WTe₂/In2Se3-oct bilayer; r²SCAN+rVV10 with HSE06 band edges (remark: unreliable, as it has next to no gap; this method failed a lab check: barrier for holes); valence band discontinuity ΔEv (positive if higher in In₂Se₃-oct) -1.42 eV